Calculated properties

When Co on the Al site (CoAl) in monoclinic GaAl7N8 in Cm, no. 8 (ordered alloy, Wyckoff position 2a, coordinated by 4 N at an average distance of 1.90 Å) is calculated with r2SCAN (remark: this charge state isn't settled), the distance between Co and its nearest neighbor N in the +1 charge state is 1.89 Å and the off-center displacement of Co (charge state +1) is 0.00 Å.
We ran DD-RSH-CAM on Co on B's site in h-BN in P63/mmc and found that its distance between Co and its nearest neighbor N in the -2 charge state is 1.92 Å and its off-center displacement of Co (charge state -2) is 1.10 Å.
We ran r2SCAN on Co on the In site (CoIn) in monoclinic InAl7N8 in Cm, no. 8 (chemically ordered alloy) and found that its distance between Co and its nearest neighbor N in the +2 charge state is 1.80 Å, its off-center displacement of Co (charge state +2) is 0.02 Å, its distance between Co and its nearest neighbor N in the 0 charge state is 1.94 Å, its off-center displacement of Co (charge state 0) is 0.01 Å, its distance between Co and its nearest neighbor N in the -1 charge state is 2.00 Å and its off-center displacement of Co (charge state -1) is 0.02 Å.
We ran r2SCAN on Co on the Al site (CoAl) in wurtzite AlN in P63mc, no. 186 and found that its distance between Co and its nearest neighbor N in the 0 charge state is 1.94 Å, its off-center displacement of Co (charge state 0) is 0.01 Å, its distance between Co and its nearest neighbor N in the -1 charge state is 2.01 Å, its off-center displacement of Co (charge state -1) is 0.02 Å, its distance between Co and its nearest neighbor N in the -2 charge state is 2.03 Å and its off-center displacement of Co (charge state -2) is 0.07 Å.